| Formula | Space group | System | Theory | Remark | Result |
|---|---|---|---|---|---|
| a bilayer of SnSSe (Se-Sn-S from the bottom) on SnSSe (S-Sn-Se from the bottom) sliding from AbC AcB to AbC BaC stacking | - | sites lettered from the bottom, anions in capitals | r²SCAN+rVV10 | not checked against measurements | lattice constant (fixed at the lone layer's) 3.736 Å; magnitude of the electrostatic potential step across a lone SnSSe layer on this lattice 0.301 V; change in the electrostatic potential step (vacuum above minus below) -6.0 mV; switchable 2D polarization (half the magnitude of the change in the vertical dipole per area) 0.027 pC/m; interlayer binding energy 16.09 meV/Å²; sliding barrier 16.86 meV per unit cell |
| the reaction MoHCp(CO)3* → MoH(cyclo[CCHCHCHCH])(CO)3* + H* on Mo(110) precovered with 1.7 (Cp) per nm² | - | 1.75 nm² cell | harmonic transition-state theory on r²SCAN+rVV10//rev-vdW-DF2 | the same calculation in rev-vdW-DF2 missed its lab check on clean surfaces' barriers; the barrier may be too high, as the path starts above the reactants' lowest state; may be too fast, as any rise to the separated fragments isn't counted | log10 of the reaction probability per collision from the gas (300 °C, if the layer doesn't block it) 0.0 |
| [Ta(C6H12NO3)(OH)2] in water | - | distorted octahedral, singlet, ligand bound by 3 alcohol O and 1 amine N; ligand, in any protonation state: triethanolamine | B3LYP-D4/C-PCM with no outer waters | - | shortest bond length from Ta to the ligand's alcohol O 1.949 Å; longest bond length from Ta to the ligand's alcohol O 1.995 Å; bond length from Ta to the ligand's amine N 2.384 Å; shortest bond length from Ta to hydroxide 1.943 Å; longest bond length from Ta to hydroxide 1.991 Å |
| SiHCl3 adsorbed on Si-terminated TaSi2(10-12) precovered with 7.9 Si per nm² | - | 1.53 nm² cell | optB88-vdW//rev-vdW-DF2 | the same calculation in rev-vdW-DF2 missed its lab check on clean surfaces | adsorption energy (negative if bound) -0.60 eV |
| gas-phase ligand exchange Mo(CH2CHCH2)Cp(CO)2 + SiH3N(CH3)2 → Mo(N(CH3)2)Cp(CO)2 + SiH3CH2CHCH2 | - | - | ωB97X-D3(BJ) | - | Mo-C distance (reacting bond in the first reactant) 2.20 Å; Mo-C Mayer bond order (reacting bond in the first reactant) 1.98; Hirshfeld charge on the Mo in the first reactant 0.38 e; Si-N distance (reacting bond in the second reactant) 1.72 Å; Si-N Mayer bond order (reacting bond in the second reactant) 1.11; Hirshfeld charge on the Si in the second reactant 0.34 e |
| interstitial O near SiO2 on the (0001) and (000-1) faces of 4H-SiC | - | 2.0 Å into the amorphous SiO2 from interface 2, the C face, (000-1), of 4H-SiC against SiO2, bonded to 1 O + 1 Si at charge 0, bonded to 2 Si at charge -2 | DFT (r2SCAN) | one site in one model; its rebonding leaves an atom further out short of a bond; its depth differs with its charge; the same calculation in HSE06 missed its lab check | transition level above valence band of 4H-SiC (0/-1) 0.50 eV |
| InP | F-43m | stretched along [100] with all other stress components relaxed to a constant 4 GPa hydrostatic pressure, stress and strain in excess of their hydrostatic values | DFT (r2SCAN) | past the first instability in r2SCAN | transverse strain (perpendicular to the load and to [010], at 25% tensile strain) -6.9 % |
| InAlP2 | P-4m2 | Ti on In's site | DD-RSH-CAM | this method missed its lab check | highest stable charge 1 e; lowest stable charge -1 e |
| one additional H atom incorporated in an amorphous W64B20N16 matrix | - | average over simulation cells, zero-point energy not included | RPBE on rescaled r²SCAN geometries | not checked against measurements; a learned potential made the glass | solution energy at the most stable site (per atom, from H2 gas) 0.09 eV |
| a-InZnO (In:Zn = 2:1) | - | O atom (bonded to 3 In and 1 Zn; 3.01 Å from the defect) at interstitial H (charge -1; as a hydroxyl; nearest metals In at 2.2 Å, In at 2.5 Å, Zn at 2.5 Å, In at 2.9 Å and Zn at 3.2 Å) | DFT (r2SCAN) | not checked against measurements; a learned potential made the glass; it may ionize in a larger cell; metals trap two of the electrons, and in HSE06 such forms are almost never as stable as charge +1; without the cell's charged background, about 0.2 eV higher per unit of positive charge; with the core hole its sign may differ | initial-state O 1s binding-energy shift (relative to its element's mean in the defect-free film) -0.22 eV; initial-state O 1s binding-energy shift (relative to the same atom without the defect) 0.10 eV |
| bare NiSi(010), in the setting Pnma, whose b is the shortest axis | - | recoil ejection of Si from the surface, kick along the outward normal to the Si atom, which has 4 Si-Ni and 1 Si-Si bonds to the surface and lies 0.01 Å below the highest atom, 1.13 nm² cell at 0 K, one trajectory after a recoil of 7.208 eV | r²SCAN molecular dynamics | - | force pulling the Si back (at 7.75 fs) 1.58 eV/Å; force pulling the Si back (at 15.96 fs) 2.32 eV/Å; force pulling the Si back (at 23.47 fs) 2.64 eV/Å; force pulling the Si back (at 33.77 fs) 2.42 eV/Å; force pulling the Si back (at 45.98 fs) 1.78 eV/Å; force pulling the Si back (at 60.39 fs) 1.26 eV/Å |
| a-InGaO (In:Ga = 3:1) | - | O atom (bonded to 2 In and 2 Ga; 3.70 Å from the defect) at an O vacancy holding one H (charge -1; as H on metal; the missing O was bonded to 4 In; nearest metals In at 1.7 Å, In at 2.3 Å, In at 2.4 Å, In at 2.7 Å and In at 3.2 Å) | HSE06 on r²SCAN geometries | such values missed their lab check; a learned potential made the glass; it may ionize in a larger cell; metals trap two of the electrons, and in HSE06 such forms are almost never as stable as charge +1 | quadrupole coupling C_Q of ¹⁷O -2.60 MHz |
| one adsorbed F atom on the bare (110) surface of RuAl | - | - | transition-state theory on rev-vdW-DF2 | the same calculation in r2SCAN+rVV10 missed its lab check on barriers; only a scale, as the barrier is under 3 kT | rate per path of hopping in the easiest direction (25 °C) 2.7e+11 s⁻¹; rate per path of hopping in the easiest direction (100 °C) 4.2e+11 s⁻¹; rate per path of hopping in the easiest direction (250 °C) 7.1e+11 s⁻¹; rate per path of hopping in the easiest direction (400 °C) 9.5e+11 s⁻¹ |
| CoSi2 | Fm-3m | rhenium impurity atoms dissolved, Δμi ≤ 0 and vacancy E_f ≥ 0 as the only bounds on the rich limits, no limits from other compounds | DFT (r2SCAN) | not checked against measurements | equilibrium activation energy of diffusion as an interstitial, from its most stable site (Co-rich) 3.40 eV; equilibrium activation energy of diffusion as an interstitial, from its most stable site (Si-rich) 2.99 eV |
| a bilayer of GaSe-type GaInS2 (S-Ga-In-S from the bottom) on PtSe2 in AbC BaaB stacking | - | sites lettered from the bottom, anions in capitals, strained to a common lattice | optB86b-vdW | not checked against measurements | valence band maximum relative to the vacuum above -6.037 eV; conduction band minimum relative to the vacuum above -4.784 eV |
| V_O–F complex near the Al2O3/GaN(0001) interface | - | 1.1 Å from the N-face GaN (000-1) interface (interface 2) into the amorphous Al2O3 | HISS | one site in one model; shallow levels aren't counted | stable charge across the gap of GaN 1 e |
| alpha-Al2O3 | - | point defect Rh_Al, charge +2, spin 1, about C1 symmetry, nucleus: O with 3 Al at 1.90 to 2.08 Å and 1 Rh at 1.95 Å, 1.95 Å from the atom with the most spin | r²SCAN on HSE06 geometries | - | quadrupole coupling eQVzz/h of ¹⁷O -4.61 MHz; net spin on the atom (in its Voronoi cell) 0.057 electrons |
| a-InZnO (In:Zn = 5:1) | - | O atom (bonded to 3 In; 2.98 Å from the defect) at interstitial H (charge -1; as H on metal; nearest metals In at 1.9 Å, In at 2.0 Å, In at 2.9 Å, Zn at 3.1 Å and Zn at 3.4 Å) | LAK on r²SCAN geometries | such values missed their lab check; a learned potential made the glass; usually not the lowest form at this charge | quadrupole coupling C_Q of ¹⁷O 4.91 MHz |
| initially clean Pd(111) after adsorption of 1.3 Cl atoms per nm² | - | removal of one surface atom as Pd(g), periodic surface cell, 0.79 nm² in area | rev-vdW-DF2//r²SCAN+rVV10 | not checked against measurements; an upper bound; its electronic state is in doubt; r2SCAN+rVV10's magnetism here may be an artefact | removal energy (at the easiest site found, with any ligands taken from the surface) 4.86 eV |
| gas-phase dissociation Cr(C2Me2)(CO)4⁻ → Cr(C2Me2)(CO)3⁻ + CO | - | C2Me2: 2-butyne | ωB97M-V//ωB97X-D3(BJ) | not checked against measurements; the double hybrid and the other functionals disagree | dissociation energy at 0 K 0.78 eV |
| bare GaN(10-10) surface | - | ordered monolayer of the carboxylic acid C3H6O2 (R-COOH → RCOO* + H*, R = ethyl, H* on a surface anion), 4.06 molecules/nm², 2 per cell | r²SCAN+rVV10 on rev-vdW-DF2 geometries | this kind of calculation missed its lab check; such changes were mostly too negative | change in work function on coating (the step in the vacuum level, with no band bending) -0.90 eV |
| Al-P bond-breaking step in wet etching of AlP (modeled by the AlCl2(H2O)-PH2 cluster) by liquid water | - | hydrolyzed in pure water, 3 more waters included explicitly | ωB97M-V/C-PCM//B3LYP-D4 | this method missed its lab check; the change with temperature is unreliable; the metal has fewer neighbors than in many solids, so may react far more easily than its film; the metal may hold too few waters; ωB97M-V's barriers on metals are below measured ones | log10 of the Eyring rate per bond in s⁻¹ (80 °C, in pure water) 7.2; log10 of the Eyring rate per bond in s⁻¹ (160 °C, in pure water) 7.4 |
| the aqueous cleavage of the Mo-N bond of MoO2(OH)-NHMoO2OH (a cluster model of the oxidised surface of a nitride of Mo) by HF | - | 3 further explicit waters, etchant at 1 mol/L, a path on which the metal first binds the new group | ωB97M-V/C-PCM//B3LYP-D4 | this method missed its lab check; includes the metal's uptake of water; the metal may hold too few waters; forms with a further bridge, which can be much lower, were left out | Gibbs energy of the reactant complex relative to the separated reactants (25 °C) -16.0 kJ/mol; Gibbs energy of the first transition state relative to the separated reactants (Mo-F forms and H transfer, 25 °C) -5.8 kJ/mol; Gibbs energy of the intermediate relative to the separated reactants (with the bond whole and a new group other than water on the metal, 25 °C) -50.5 kJ/mol; Gibbs energy of the second transition state relative to the separated reactants (Mo-N breaks, 25 °C) -32.0 kJ/mol; Gibbs energy of the product complex relative to the separated reactants (25 °C) -107.8 kJ/mol |
| Ni at the coincidence interface of Mo(110) with TiN(001) | - | substituting for Mo 1.0 Å from the interface plane, one solute atom per 0.84 nm², matched at 12:10 surface cells, rotated by 26.2°, TiN strained by -1.9% and -4.1% | DFT (r2SCAN) | not checked against measurements; an idealized interface, with no sites tried inside the TiN | segregation energy from a substitutional site in bulk Mo (negative if bound) -0.83 eV |